Computed values

## pristine Ir(111), surface Ir atom (bonded to 9 Ir, and to Al of the adsorbate; level with the adsorbate-free surface's top heavy atom) beside intact adsorbed AlMeCl2, adsorption density 0.98 nm⁻²
PBEsol ΔSCF on r2SCAN+rVV10 geometries results
remark: its lab check passed, but had no case like this
core-level Ir 4f7/2 binding energy (from the Fermi level, calibrated to one measured line): 60.30 eV
core-level Ir 4f7/2 binding-energy shift (relative to the substrate's own line): -0.51 eV